DFT results

According to r2SCAN meta-GGA, CdIn2Te2Se2 (C2) has an avg. distance from Te to its 3 NNs of 2.812 Å.
According to r2SCAN+D3(BJ), Bi2Te2Se (Cm, No. 8) has an avg. distance from Te to its 3 NNs of 3.080 Å and an avg. distance from Se to its 3 NNs of 3.003 Å.
At the r2SCAN+D3(BJ) level, BiSbSTe2 (C2/m, No. 12) shows an avg. distance from Te to its 3 NNs of 3.104 Å.
At the r2SCAN+D3(BJ) level, TaHf3S6Te2 (C2/m, No. 12) shows an avg. distance from Te to its 3 NNs of 2.845 Å.